First-principles data

As<sub>5</sub>P<sub>3</sub> (P3m1), +2% [11-20] uniaxial strain
functional: rVV10
electronic DOS in a window of about ±0.2 eV centered on the Fermi energy: 0.150 states/eV per atom
total energy per atom referenced to zero strain: 3.025 meV per atom
tension-positive uniaxial stress: 1.889 GPa